Calculated properties

According to r2SCAN+rVV10, Sr4Cu2O7 [P21/c] has a D_calc of 5.52 g/cm3, an E_hull (compound itself excluded from the hull) of -37 meV per atom and an atomisation energy per atom of 5.03 eV/atom.
At the DFT-r2SCAN level, a HfMn2Ga5(114) slab [I4/mmm] shows a r2SCAN molecular adsorption energy of H2O of -0.76 eV.
At the evGW0 level, ScO2 [C2/m] shows a theoretical band gap of 6.42 eV.
According to r2SCAN+U, Li2MnO2 [P-3m1] has a largest atomic magnetic moment of 4.28 μB, a saturation magnetization of 0.00 T and an E(lowest non-FM order) − E(FM) of -20 meV per magnetic atom.
At the r2SCAN+U level, Gd3FeO6 [Cmc21] shows an elastic shear modulus of 60 GPa and an E-modulus of 159 GPa.
At the DFT-r2SCAN level, NaGdCu2P2 [P-3m1] (remark: the magnetic order is undecided) shows a net spin moment of 1.17 μB per atom.
At the DFT-HSE06 level, monoclinic Y2O3 shows a theoretical band gap of 5.62 eV. Experimentally, Y2O3 (Ia-3) has a band gap of 5.5 eV.
According to the study of a defect in HSE06 (with r2SCAN's lattice and size correction), Ni on Zn's site in MgZnO2 [P3m1] has an E_C − E_D (HSE06) of 2.36 eV and a HSE06 ionization energy of the deepest defect level, measured from the nearer band edge of 1.18 eV.
According to r2SCAN+rVV10, V_Cd^{×} in ordered Mg0.5Cd0.5Te [P-4m2] has a ΔM_tot per vacancy of 0.00 μB.
At the DFT-r2SCAN level, ZrSn [Fm-3m] shows a theoretical band gap of 0.00 eV.
At the r2SCAN+rVV10 level, NaTaN2 [R-3m] shows an elastic shear modulus of 111 GPa and an E-modulus of 267 GPa.
At the DFT-r2SCAN level, a PtBe8Ge7As16(100) slab [I-4] shows a surface energy per unit area of 0.90 J/m².
At the DFT-r2SCAN level, W24Mo7Ge [Fm-3m] shows a net spin moment of 0.00 μB per atom.
According to DFT-r2SCAN, Ru2CrSi [Fm-3m] has a largest atomic magnetic moment of 2.24 μB, a saturation magnetization of 0.00 T and an E(lowest non-FM order) − E(FM) of -71 meV per magnetic atom.
According to r2SCAN+rVV10, a NiAs-type CoAs(21-30) slab has an electron work function of 4.98 eV.
According to DFT-r2SCAN, a Ti2P(11-21) slab [P-62m] has a r2SCAN molecular adsorption energy of H2O of -1.41 eV.